Task: estimate the r²SCAN result for RbPdH2 (Cmcm).
Answer: quadrupole coupling size (Pd) 269 MHz, highest NQR line (Pd) 74.0 MHz, field gradient Vzz (H) -0.54 ×10²¹ V/m², field gradient's asymmetry (H) 0.39, quadrupole coupling size (H) 0.037 MHz and highest NQR line (H) 0.031 MHz

Task: estimate the r²SCAN result for monoclinic KNaNb$_{2}$O$_{6}$ (Pm, monoclinic).
Answer: quadrupole coupling size (Na) 0.454 MHz and highest NQR line (Na) 0.227 MHz

Q: What does r2SCAN+U give for CsNa2CrO4 (I-42m)?
A: The quadrupole coupling size (Na) is 4.13 MHz, the highest NQR line (Na) is 2.06 MHz, the field gradient Vzz (Cr) is 8.47 ×10²¹ V/m², the field gradient's asymmetry (Cr) is 0.00, the quadrupole coupling size (Cr) is 30.7 MHz and the highest NQR line (Cr) is 15.4 MHz.

Q: What does r²SCAN give for tetragonal SrRuRhAs$_{2}$ (I$\bar{4}$m2, tetragonal)?
A: The quadrupole coupling size (Ru) is 5.68 MHz, the highest NQR line (Ru) is 1.70 MHz, the field gradient Vzz (Rh) is 2.58 ×10²¹ V/m², the field gradient's asymmetry (Rh) is 0.00, the field gradient Vzz (As) is 3.58 ×10²¹ V/m² and the field gradient's asymmetry (As) is 0.60.

Task: estimate the r²SCAN result for rhombohedral LaLuO$_{2}$ (R$\bar{3}$m, rhombohedral).
Answer: quadrupole coupling size (Lu) 1144 MHz, highest NQR line (Lu) 245 MHz, field gradient Vzz (O) -0.54 ×10²¹ V/m², field gradient's asymmetry (O) 0.00, quadrupole coupling size (O) 0.334 MHz and highest NQR line (O) 0.100 MHz

Task: estimate the r²SCAN result for monoclinic BaCa$_{4}$Pd (P2$_{1}$/m, monoclinic).
Answer: quadrupole coupling size (Pd) 93.4 MHz and highest NQR line (Pd) 27.4 MHz

Q: What does r²SCAN give for monoclinic Tl$_{3}$Cr$_{2}$HfSe$_{6}$ (C2/m, monoclinic)?
A: The quadrupole coupling size (Hf) is 206 MHz and the highest NQR line (Hf) is 44.0 MHz.

Q: What does r2SCAN+rVV10 give for AsSF (P21/m)?
A: The quadrupole coupling size (S) is 31.1 MHz, the highest NQR line (S) is 16.0 MHz, the field gradient Vzz (F) is 16.7 ×10²¹ V/m² and the field gradient's asymmetry (F) is 0.04.

Q: What does r²SCAN give for RuPdIn2 (P4/mmm)?
A: The quadrupole coupling size (Pd) is 67.0 MHz, the highest NQR line (Pd) is 20.1 MHz, the field gradient Vzz (In) is 2.54 ×10²¹ V/m², the field gradient's asymmetry (In) is 0.00, the quadrupole coupling size (In) is 47.3 MHz and the highest NQR line (In) is 7.89 MHz.

Q: What does r²SCAN give for tetragonal ScTi$_{2}$Ni$_{9}$ (P4/mmm, tetragonal)?
A: The quadrupole coupling size (Ti) is 0.851 MHz and the highest NQR line (Ti) is 0.182 MHz.

Q: What does r²SCAN give for tetragonal Sc$_{2}$Zr$_{2}$Zn (I4/mmm, tetragonal)?
A: The quadrupole coupling size (Zr) is 1.10 MHz, the highest NQR line (Zr) is 0.331 MHz, the field gradient Vzz (Zn) is -2.28 ×10²¹ V/m², the field gradient's asymmetry (Zn) is 0.00, the quadrupole coupling size (Zn) is 6.73 MHz and the highest NQR line (Zn) is 2.02 MHz.

Task: estimate the r²SCAN result for Pd2GeSb (P21/c).
Answer: quadrupole coupling size (Sb) 82.6 MHz and highest NQR line (Sb) 21.9 MHz

Q: What does r²SCAN give for orthorhombic SrCaPdGa (Amm2, orthorhombic)?
A: The quadrupole coupling size (Ca) is 1.48 MHz, the highest NQR line (Ca) is 0.294 MHz, the field gradient Vzz (Pd) is 7.93 ×10²¹ V/m², the field gradient's asymmetry (Pd) is 0.84, the quadrupole coupling size (Pd) is 127 MHz and the highest NQR line (Pd) is 34.4 MHz.

Q: What does r²SCAN give for tetragonal Mn$_{2}$CoZnN (P4/mmm, tetragonal)?
A: The quadrupole coupling size (Co) is 58.2 MHz, the highest NQR line (Co) is 12.5 MHz, the field gradient Vzz (Zn) is -0.45 ×10²¹ V/m², the field gradient's asymmetry (Zn) is 0.00, the quadrupole coupling size (Zn) is 1.34 MHz and the highest NQR line (Zn) is 0.402 MHz.

Task: estimate the r²SCAN result for hexagonal SrCuOSe (P6$_{3}$mc, hexagonal).
Answer: quadrupole coupling size (Cu) 9.44 MHz, highest NQR line (Cu) 4.72 MHz, field gradient Vzz (O) 7.26 ×10²¹ V/m², field gradient's asymmetry (O) 0.00, quadrupole coupling size (O) 4.50 MHz and highest NQR line (O) 1.35 MHz

Task: estimate the r2SCAN+rVV10 result for monoclinic K$_{2}$NaLaBr$_{6}$ (P2$_{1}$/c, monoclinic).
Answer: quadrupole coupling size (Na) 0.394 MHz, highest NQR line (Na) 0.204 MHz, field gradient Vzz (La) 1.29 ×10²¹ V/m², field gradient's asymmetry (La) 0.90, quadrupole coupling size (La) 6.41 MHz and highest NQR line (La) 1.25 MHz

Q: What does r²SCAN give for tetragonal ZrNi$_{2}$Ir (P4/mmm, tetragonal)?
A: The quadrupole coupling size (Ni) is 5.25 MHz and the highest NQR line (Ni) is 2.63 MHz.

Task: estimate the r2SCAN+rVV10 result for monoclinic C$_{12}$H$_{12}$F$_{8}$I$_{2}$N$_{2}$ (P2$_{1}$/c, monoclinic).
Answer: quadrupole coupling size (I) 2117 MHz and highest NQR line (I) 635 MHz

Task: estimate the r2SCAN+U result for tetragonal ZnMn$_{2}$O$_{4}$ (I4$_{1}$/a, tetragonal).
Answer: quadrupole coupling size (Mn) 21.7 MHz, highest NQR line (Mn) 5.96 MHz, field gradient Vzz (O) -4.23 ×10²¹ V/m², field gradient's asymmetry (O) 0.49, quadrupole coupling size (O) 2.62 MHz and highest NQR line (O) 0.752 MHz

Q: What does r²SCAN give for LaMg2Rh2 (P4/mbm)?
A: The quadrupole coupling size (Mg) is 4.40 MHz, the highest NQR line (Mg) is 1.31 MHz, the field gradient Vzz (Rh) is 13.2 ×10²¹ V/m² and the field gradient's asymmetry (Rh) is 0.90.

Task: estimate the r2SCAN+rVV10 result for BaLaPdS3 (Cmcm).
Answer: quadrupole coupling size (La) 13.0 MHz and highest NQR line (La) 2.67 MHz

Q: What does r²SCAN give for tetragonal V$_{3}$CoNi$_{2}$ (P4/mmm, tetragonal)?
A: The quadrupole coupling size (Ni) is 6.71 MHz and the highest NQR line (Ni) is 3.35 MHz.

Task: estimate the r²SCAN result for monoclinic CaAu$_{8}$Ga$_{2}$ (C2/m, monoclinic).
Answer: quadrupole coupling size (Ga) 20.4 MHz and highest NQR line (Ga) 10.6 MHz

Q: What does r2SCAN+rVV10 give for hexagonal Bi2Ge2Te5 (P-3m1)?
A: The quadrupole coupling size (Ge) is 8.79 MHz and the highest NQR line (Ge) is 1.47 MHz.